Simulation summary

HSE06 hybrid DFT predicts that bromine on a lattice site in diamond-cubic Ge (q = +1) (remark: rough, as its electronic state depends on the k-points) has a bromine–germanium distance for the 4 closest germanium neighbors of 2.76 angstrom.